First-principles data

DFT (r2SCAN) predicts that trigonal In3 Ni2 (space group No. 164) has a mean interband ε″ (800–2500 nm) of 17.